First-principles data

At the optB88-vdW//rev-vdW-DF2 level, the surface step CCHCHCHO* + O* → CCHCCHO* + OH* on the (321) face of molybdenum (remark: not checked against measurements) shows a reaction energy with each species adsorbed separately of 0.30 eV. According to HSE06 ΔSCF on r²SCAN geometries, a Sn–H defect pair (Sn(Ge)–Hᵢ) in zinc-blende Si₀.₅Ge₀.₅ (an ordered alloy, charge -1, atom: Ge with 4 Si at 2.38 to 2.40 Å, 2.7 Å from the defect) (remark: such values missed their lab check; one k-point can split like atoms by about 0.3 eV) has an E_B(Ge 2p) − E_B(Ge 2p, perfect crystal) of -0.48 eV. At the TASK level, oxygen vacancy with incorporated nitrogen near the interface of amorphous SiO₂ on amorphous InGaZnO₄, model 2 (in the amorphous SiO₂, 0.4 Å away from interface 1) (remark: one site in one model; shallow levels aren't counted) shows a preferred charge state for a Fermi level at the valence band top of amorphous InGaZnO₄ of 0.00 e and an equilibrium defect charge in the n-type limit, E_F = E_C of amorphous InGaZnO₄ of -1 e. At the ωB97X-D3(BJ) level, the gas-phase reaction CH3CH2SH + cyclo[OSiH2OSiH2] → CH3CH2SSiH2OSiH2OH (second reactant: a molecular model of a siloxane ring of two Si; surface modeled: silica) shows an internuclear distance R(H-S) of the ruptured bond in the reaction product of 2.62 Å, a product Mayer bond order for the broken hydrogen–sulfur bond of 0.06, a length of the newly formed H–O bond in the product of 0.97 Å, a H-O Mayer BO (bond formed, product) of 0.91, a length of the newly formed Si–S bond in the product of 2.13 Å and a Si-S Mayer BO (bond formed, product) of 1.12. At the RPBE//rev-vdW-DF2 level, the reaction Ru(acac)2(CO)2* → Ru(acac)2(CO)* + CO* on Ru(0001) precovered with 5.7 NH per nm² (1.59 nm² cell, acac: acetylacetonate) (remark: the reactant is unbound in this method, so this means little) shows a reaction barrier measured from the adsorbed reactant of 0.16 eV. According to ωB97M-V//ωB97X-D3(BJ), the electron-induced heterolytic cleavage InFI₂ → InI₂⁺ + F⁻ in the gas phase (remark: not checked against measurements) has a 0 K thermochemical threshold energy of 8.52 eV. According to rev-vdW-DF2//r²SCAN+rVV10, SiH(NMe2)3 adsorbed on Si(110), with one H on each top Si atom (intact molecule, surface coverage 0.80 nm^-2) (remark: not checked against measurements) has a ΔE_ads (negative means binding) of -0.51 eV. At the RPBE//r²SCAN+rVV10 level, the etch step *CoCl + *Cl → CoCl2(g) (the Co is an adatom, and takes Cl from the terrace) on (0001) surface of cobalt carrying 1.2 Cl per nm² on the terrace (cell area 0.84 nm²) (remark: not checked against measurements; the open-shell product is less sure) shows an E_rxn to the isolated products of 2.14 eV and a ΔE_des of the gaseous product of 1.91 eV. According to r²SCAN+rVV10, the band of the O-H stretch of OH bonded to Hf (one mode per cell) at the reacting site after the step Hf-O-H* + HfCl4 → Hf-O-HfCl3* + HCl (earlier: HfCl4 binds at O-H and loses Cl as HCl, then H2O replaces the grafted group's Cl with OH, releasing HCl (three times)) on SiO₂(101) (α-cristobalite, 4.9 single silanols/nm²) (simulation cell of 1.6 nm²) (remark: not checked against measurements; the product may have lower forms) has an IR intensity per cell with the field normal to the surface of 35 km/mol. According to ωB97X-D3(BJ), gaseous Ru(iPrCp) (name: (isopropylcyclopentadienyl)ruthenium) has a shortest Ru–C bond length (central atom to ligand) of 2.086 Å and a longest centre–ligand distance r_max(Ru–C) of 2.172 Å. At the r²SCAN+rVV10 level, WF₆ on non-crystalline Si₃N₄ with surface densities of 4.3 NH₂ and 4.3 NH per nm² (intact molecule, surface coverage 0.86 nm^-2) (remark: partly dissociated, with a bond stretched by over 18%; one small patch, and a learned potential made the glass; the surface is metastable, as it has a lower form) shows a Bader charge on the adsorbate (net, positive for electron loss) of -0.63 e and an adsorption-induced vacuum level shift of 1.15 eV. At the r²SCAN+rVV10 level, baddeleyite-type (P21/c) Hf₀.₅Zr₀.₅O₂ with Y substituting 6.25% of the cations, dopant-compensating vacancies on 1.56% of the O sites and additional uncompensated vacancies on 3.12% of the O sites (stress-free, Hf₁₅Zr₁₅Y₂O₆₁ SQS supercell, one configuration) (remark: not checked against measurements; a structure wasn't relaxed in its final electronic state; an electronic state is unsure) shows a calculated band gap (counting any defect levels) of 0.97 eV. According to harmonic transition-state theory on RPBE//rev-vdW-DF2, the reaction TiCl4* + SiH3* → TiCl3* + SiH3Cl* on Si-terminated C54-TiSi2(111) (remark: a pose with a barely broken bond is lower; further bonds break past the saddle) has a log10 of the reverse rate coefficient in s⁻¹ per surface site at 300 °C, for unit coverages of the reacting species of 5.0. According to DD-PBE0 on HSE06 geometries, a N antisite on the Al site (N(Al)) in 2H-aluminum nitride (charge +3, spin 1/2, about Cs symmetry, nucleus: Al with 4 N at 1.88 to 1.91 Å, 4.77 Å from the atom with the most spin, mean of 2 alike) has a N↑ − N↓ in the atom's Voronoi cell of 0.000 electrons. According to r²SCAN, the Σ = 19 (331)[1-10] symmetrical tilt GB in fcc Ir (remark: not checked against measurements) has a W_sep of 4.51 J m⁻². According to r²SCAN, interstitial hydrogen in amorphous indium gallium zinc oxide (In:Ga:Zn = 2:1:3) (charge: -1, H–In bond: 1.84 Å, H–Ga bond: 1.89 Å, nearest O to H: 2.50 Å) (remark: a learned potential made the glass; this method's wavenumbers just missed their lab check) has a frequency of the highest harmonic H mode of 1457 cm-1 and a QTAIM charge of H of -0.45 e.